DFT results

Zn2Ti3O8 (P4332), O vacancy, site 24e at 0.11 0.14 0.39 | DD-RSH-CAM (remark: further charges may be stable) | (2+/0) transition level above the valence band: 4.53 eV | (2+/0) transition level below the conduction band: 1.27 eV